Relaxed structures from a DFT study of O2 adsorbed on Ru(0001) precovered with 5.9 O per nm²

They can include metastable forms and reference structures, such as a clean host or a free molecule. Learned potentials proposed many of the starting structures, and made any amorphous part.

A slab (O8Ru64), relaxed in rev-vdW-DF2 with the first 32 atoms held:
72
Lattice="10.8425 0 0 -5.4212 9.3898 0 0 0 22.5" pbc="T T F"
Ru 0 1.565 6
Ru 2.711 1.565 6
Ru 5.421 1.565 6
Ru 8.132 1.565 6
Ru -1.355 3.912 6
Ru 1.355 3.912 6
Ru 4.066 3.912 6
Ru 6.777 3.912 6
Ru -2.711 6.26 6
Ru 0 6.26 6
Ru 2.711 6.26 6
Ru 5.421 6.26 6
Ru -4.066 8.607 6
Ru -1.355 8.607 6
Ru 1.355 8.607 6
Ru 4.066 8.607 6
Ru 1.355 0.783 8.138
Ru 4.066 0.783 8.138
Ru 6.777 0.783 8.138
Ru 9.487 0.783 8.138
Ru 0 3.13 8.138
Ru 2.711 3.13 8.138
Ru 5.421 3.13 8.138
Ru 8.132 3.13 8.138
Ru -1.355 5.477 8.138
Ru 1.355 5.477 8.138
Ru 4.066 5.477 8.138
Ru 6.777 5.477 8.138
Ru -2.711 7.825 8.138
Ru 0 7.825 8.138
Ru 2.711 7.825 8.138
Ru 5.421 7.825 8.138
Ru 1.365 3.906 10.25
Ru -0.011 1.576 10.286
Ru 2.708 1.589 10.3
Ru 5.432 1.577 10.287
Ru 8.132 1.563 10.275
Ru -1.345 3.897 10.266
Ru 4.067 3.906 10.252
Ru 6.776 3.897 10.269
Ru -2.711 6.285 10.26
Ru 0.002 6.278 10.29
Ru 2.711 6.269 10.313
Ru 5.414 6.274 10.289
Ru -4.069 8.592 10.26
Ru -1.345 8.594 10.258
Ru 1.354 8.593 10.26
Ru 4.074 8.595 10.26
Ru -1.407 5.474 12.331
Ru 6.825 5.479 12.336
Ru 1.353 0.829 12.365
Ru 4.063 0.828 12.361
Ru 6.766 0.89 12.388
Ru 9.495 0.897 12.392
Ru -0.027 3.086 12.377
Ru 2.709 3.084 12.435
Ru 5.458 3.084 12.381
Ru 8.14 3.139 12.383
Ru 1.322 5.527 12.38
Ru 4.096 5.528 12.382
Ru -2.708 7.821 12.417
Ru 0.004 7.787 12.439
Ru 2.715 7.785 12.442
Ru 5.426 7.783 12.439
O 1.279 3.957 13.594
O 4.149 3.953 13.589
O -4.061 8.673 13.613
O -1.35 8.673 13.611
O 1.367 8.694 13.596
O 4.071 8.698 13.591
O -2.716 4.726 13.863
O -2.71 4.725 15.18
